| compound | system | theory | remark | lg(D / cm² s⁻¹) at 100 °C, Fermi level at E$_C$, with trapping at charge 0 | lg(D / cm² s⁻¹) at 200 °C, Fermi level at E$_C$, with trapping at charge 0 | lg(D / cm² s⁻¹) at 300 °C, Fermi level at E$_C$, with trapping at charge 0 | lg(D / cm² s⁻¹) at 400 °C, Fermi level at E$_C$, with trapping at charge 0 |
|---|---|---|---|---|---|---|---|
| low-density a-InGaZnO$_4$ containing one V_O, ρ = 4.75 g cm⁻³ | independent structural model 2 with 168 atoms | HSE06 + transition-state theory with r2SCAN prefactors | a learned potential made the glass; not checked against measurements; the highest saddle's energy is only estimated | -30.1 | -23.7 | -19.5 | -16.6 |